At the DFT (r2SCAN) level, an O atom (neighbours In at 2.10 Å (which has 5 O), In at 2.22 Å (6 O), In at 2.24 Å (5 O), In at 2.39 Å (6 O)) in non-crystalline InGaZnO4 (melt-quench model no. 2, without defects) (remark: not checked against measurements; a learned potential made the glass) shows a ΔEB(O 1s, initial state) with respect to the pristine-film O average of 0.42 eV.